First-principles data

The neutral Ti vacancy in CHfNTi (R3m, #160) (supercell of 28 atoms) was studied in DFT (PBEsol), where its density of states within about 0.4 eV of the Fermi energy equals 0.197 states/eV per atom.